Computed values

crystal	symmetry	functional	result
RbMnScF6	P312	r2SCAN+U	net magnetic moment μ 0.56 μ_B/atom
Sc6AgIn3	P21/m	r²SCAN	volume per atom 22.4 Å^3/atom
Sc2SnC	P63/mmc, no. 194	r²SCAN	E_form -0.79 eV per atom
FeB-type titanium monosilicide	-	r²SCAN	single-crystal elastic constant C44 99.8 GPa; single-crystal elastic constant C55 102 GPa; single-crystal elastic constant C66 154 GPa